Formula; Space group; System; Method; Calculated smallest direct gap [eV]
rhombohedral AlGaPbBr6; R3, No. 146; -0.5% [11-20] uniaxial strain; vdW-DF-C09; 2.798